Task: estimate the rVV10 result for TiSnPtS6 (Cm).
Answer: volume 20.9 Å³ per atom

Task: estimate the DFT-HSE06 result for Zn replacing Mn (ZnMn) in orthorhombic HMnOCl (Cmc2_1) (1 in 8).
Answer: substitution energy 1.12 eV